Ge4 Pt1 [Ccce] | r²SCAN | minimum platinum–germanium bond distance d_min: 2.57 Å